Calculated properties

ZrTa5Nb4 (P4/mmm) by r2SCAN+SOC (remark: doubtful: it includes the strain energy of another functional's geometry) => ΔHf 0.04 eV per atom
Sr2BiSbO6 (R3) by LDA (remark: doubtful: it includes the strain energy of another functional's geometry) => ΔHf -2.35 eV per atom
Na5HCl2F2 (C2/m) by OFR2 (remark: doubtful: it includes the strain energy of another functional's geometry) => ΔHf -1.84 eV per atom
Sc3AgRh2Ge3 (Amm2) by r²SCAN => ΔHf -0.88 eV per atom